{"compound": "α-cristobalite SiO2(101) surface with 4.9 single silanol groups per nm²", "system": "C atom (in C2H3Cl2HfO2; bonded to 2 O and C) of the adsorbed product of the step O-HfCl3* + AcOH → O-HfCl2(OAc)* + HCl (earlier: HfCl4 binds at O-H and loses Cl as HCl), θ = 0.61 nm⁻²", "method": "PBEsol ΔSCF on r2SCAN+rVV10 geometries", "remark": "its lab check passed, but had no case like this; the product may have lower forms; less sure, as electrons probably drifted into a level that the hole pulls down", "core-level C 1s binding energy (from the vacuum level of the adsorbate-free surface, calibrated to one measured line) [eV]": 294.81}